Calculated properties

[CoCl2(H2O)4] in aqueous solution, octahedral, spin multiplicity 4
functional: ωB97M-V/SMD//B3LYP-D4 with no outer waters
intrinsic atomic orbital (IAO) charge of the Co atom: 1.35 e
⟨q_IAO⟩ of the Cl ligands: -0.82 e
IAO group charge averaged over the water ligands: 0.07 e
maximum hydrogen IAO charge: 0.429 e
Co spin population: 2.78

aqueous [Co(C3H4N2)2(H2O)4]²⁺, octahedral, quartet, ligand bound by 2 ring N, protonated at ring N ×2; ligand, in any protonation state: pyrazole
functional: ωB97M-V/SMD//B3LYP-D4 with no outer waters
intrinsic atomic orbital (IAO) charge of the Co atom: 1.40 e
mean intrinsic atomic orbital charge per pyrazole ligand: 0.12 e
IAO group charge averaged over the water ligands: 0.09 e
maximum hydrogen IAO charge: 0.434 e
Co spin population: 2.78

[Co(C2H6O7P2)(H2O)4] in aqueous solution, octahedral, quartet, ligand bound by 2 phosphoryl O, protonated at alcohol O and phosphoryl O ×2; ligand, in any protonation state: 1-hydroxyethane-1,1-diphosphonate
functional: ωB97M-V/SMD//B3LYP-D4 with no outer waters
intrinsic atomic orbital (IAO) charge of the Co atom: 1.42 e
intrinsic atomic orbital charge on the 1-hydroxyethane-1,1-diphosphonate ligand: -1.61 e
IAO group charge averaged over the water ligands: 0.05 e
maximum hydrogen IAO charge: 0.434 e
Co spin population: 2.80

Co(H3SiO4)(H2O)5²⁺ (aq), octahedral, singlet, ligand bound by 1 O, protonated at O ×3; ligand, in any protonation state: silicate
functional: ωB97M-V/SMD//B3LYP-D4 with no outer waters
intrinsic atomic orbital (IAO) charge of the Co atom: 1.51 e
net charge on the H3SiO4 ligand from IAO population analysis: -0.48 e
IAO group charge averaged over the water ligands: 0.19 e
maximum hydrogen IAO charge: 0.453 e

[Co(C6H5O7)(H2O)3] in aqueous solution, octahedral, singlet, ligand bound by 1 alcohol O and 2 carboxyl O, protonated at carboxyl O; ligand, in any protonation state: citrate
functional: ωB97M-V/SMD//B3LYP-D4 with no outer waters
intrinsic atomic orbital (IAO) charge of the Co atom: 1.45 e
intrinsic atomic orbital charge on the citrate ligand: -1.97 e
IAO group charge averaged over the water ligands: 0.17 e
maximum hydrogen IAO charge: 0.446 e

aqueous species CoCl4(H2O)2⁻, octahedral structure, 2S + 1 = 1
functional: ωB97M-V/SMD//B3LYP-D4 with no outer waters
remark: a closed shell was kept, though an open one is lower; a structure keeps a stray imaginary mode
intrinsic atomic orbital (IAO) charge of the Co atom: 1.21 e
⟨q_IAO⟩ of the Cl ligands: -0.62 e
IAO group charge averaged over the water ligands: 0.14 e
maximum hydrogen IAO charge: 0.433 e

aqueous-phase [Co(C6H4NO2)(H2O)4]+, octahedral, quartet, ligand bound by 1 carboxyl O and 1 ring N; ligand, in any protonation state: picolinate
functional: ωB97M-V/SMD//B3LYP-D4 with no outer waters
intrinsic atomic orbital (IAO) charge of the Co atom: 1.41 e
intrinsic atomic orbital charge on the picolinate ligand: -0.76 e
IAO group charge averaged over the water ligands: 0.09 e
maximum hydrogen IAO charge: 0.433 e
Co spin population: 2.78

aqueous [Co(HO2)(H2O2)(O2)(H2O)3], octahedral, quintet, ligand bound by 2 O and 1 OH, protonated at O ×2 and coordinated O; ligand, in any protonation state: peroxide
functional: ωB97M-V/SMD//B3LYP-D4 with no outer waters
remark: a ligand is largely a radical, so the oxidation state is only formal
intrinsic atomic orbital (IAO) charge of the Co atom: 1.38 e
net charge on the O2 ligand from IAO population analysis: -0.78 e
net charge on the HO2 ligand from IAO population analysis: -0.66 e
net charge on the H2O2 ligand from IAO population analysis: -0.06 e
IAO group charge averaged over the water ligands: 0.04 e
maximum hydrogen IAO charge: 0.434 e

aqueous-phase [Co(C3H5O3)(H2O)5]+, octahedral, quartet, ligand bound by 1 carboxyl O, protonated at alcohol O; ligand, in any protonation state: L-lactate
functional: ωB97M-V/SMD//B3LYP-D4 with no outer waters
intrinsic atomic orbital (IAO) charge of the Co atom: 1.43 e
intrinsic atomic orbital charge on the L-lactate ligand: -0.77 e
IAO group charge averaged over the water ligands: 0.07 e
maximum hydrogen IAO charge: 0.434 e
Co spin population: 2.80

aqueous [Co(OH)2(H2O)4], octahedral, quartet
functional: ωB97M-V/SMD//B3LYP-D4 with no outer waters
intrinsic atomic orbital (IAO) charge of the Co atom: 1.38 e
IAO group charge averaged over the water ligands: 0.05 e
average OH ligand charge (IAO): -0.80 e
maximum hydrogen IAO charge: 0.422 e
Co spin population: 2.78

aqueous-phase [CoCl2(H2O)4]+, octahedral structure, 2S + 1 = 1
functional: ωB97M-V/SMD//B3LYP-D4 with no outer waters
remark: a closed shell was kept, though an open one is lower
intrinsic atomic orbital (IAO) charge of the Co atom: 1.36 e
⟨q_IAO⟩ of the Cl ligands: -0.59 e
IAO group charge averaged over the water ligands: 0.21 e
maximum hydrogen IAO charge: 0.449 e

aqueous-phase [Co(O2)(H2O)5]+, octahedral, quintet, ligand bound by 1 O; ligand, in any protonation state: peroxide
functional: ωB97M-V/SMD//B3LYP-D4 with no outer waters
remark: a ligand is largely a radical, so the oxidation state is only formal
intrinsic atomic orbital (IAO) charge of the Co atom: 1.42 e
net charge on the O2 ligand from IAO population analysis: -0.78 e
IAO group charge averaged over the water ligands: 0.07 e
maximum hydrogen IAO charge: 0.436 e
Co spin population: 2.78

Co(C2H3N3)2(H2O)4²⁺ (aq), octahedral, quartet, ligand bound by 2 ring N, protonated at ring N ×2; ligand, in any protonation state: 1,2,4-triazole
functional: ωB97M-V/SMD//B3LYP-D4 with no outer waters
intrinsic atomic orbital (IAO) charge of the Co atom: 1.41 e
mean intrinsic atomic orbital charge per 1,2,4-triazole ligand: 0.15 e
IAO group charge averaged over the water ligands: 0.07 e
maximum hydrogen IAO charge: 0.434 e
Co spin population: 2.78

[CoCl6]³⁻ anion in water, octahedral structure, 2S + 1 = 1
functional: ωB97M-V/SMD//B3LYP-D4 with no outer waters
remark: a closed shell was kept, though an open one is lower
intrinsic atomic orbital (IAO) charge of the Co atom: 1.15 e
⟨q_IAO⟩ of the Cl ligands: -0.69 e

Co(C2H3O2)(H2O)5²⁺ (aq), octahedral, singlet, ligand bound by 1 carboxyl O; ligand, in any protonation state: acetate
functional: ωB97M-V/SMD//B3LYP-D4 with no outer waters
intrinsic atomic orbital (IAO) charge of the Co atom: 1.50 e
intrinsic atomic orbital charge on the acetate ligand: -0.50 e
IAO group charge averaged over the water ligands: 0.20 e
maximum hydrogen IAO charge: 0.455 e

Co(C5H7O2)(H2O)4²⁺ (aq), octahedral, quintet, ligand bound by 2 carbonyl O; ligand, in any protonation state: acetylacetonate
functional: ωB97M-V/SMD//B3LYP-D4 with no outer waters
remark: a ligand is largely a radical, so the oxidation state is only formal
intrinsic atomic orbital (IAO) charge of the Co atom: 1.43 e
intrinsic atomic orbital charge on the acetylacetonate ligand: 0.19 e
IAO group charge averaged over the water ligands: 0.09 e
maximum hydrogen IAO charge: 0.437 e
Co spin population: 2.80

aqueous-phase [Co(C4H4O6)(H2O)4]+, octahedral, singlet, ligand bound by 1 alcohol O and 1 carboxyl O, protonated at alcohol O and carboxyl O; ligand, in any protonation state: L-tartrate
functional: ωB97M-V/SMD//B3LYP-D4 with no outer waters
intrinsic atomic orbital (IAO) charge of the Co atom: 1.46 e
intrinsic atomic orbital charge on the L-tartrate ligand: -1.15 e
IAO group charge averaged over the water ligands: 0.17 e
maximum hydrogen IAO charge: 0.447 e

[Co(P2O7)(H2O)4]²⁻(aq), octahedral, quartet, ligand bound by 2 phosphoryl O; ligand, in any protonation state: pyrophosphate
functional: ωB97M-V/SMD//B3LYP-D4 with no outer waters
intrinsic atomic orbital (IAO) charge of the Co atom: 1.41 e
net charge on the P2O7 ligand from IAO population analysis: -3.51 e
IAO group charge averaged over the water ligands: 0.02 e
maximum hydrogen IAO charge: 0.431 e
Co spin population: 2.79

aqueous [Co(C3H4N2)(H2O)5]³⁺ ion, octahedral, quintet, ligand bound by 1 ring N, protonated at ring N; ligand, in any protonation state: imidazole
functional: ωB97M-V/SMD//B3LYP-D4 with no outer waters
remark: a ligand is largely a radical, so the oxidation state is only formal; a species may have a lower form
intrinsic atomic orbital (IAO) charge of the Co atom: 1.43 e
intrinsic atomic orbital charge on the imidazole ligand: 1.10 e
IAO group charge averaged over the water ligands: 0.09 e
maximum hydrogen IAO charge: 0.437 e
Co spin population: 2.79